Simulation summary

NaCaClBr2 (#63), (100) slab, d_slab = 4.1 Å by PET-OMat-S (machine-learned potential) -> surface energy 0.19 J/m²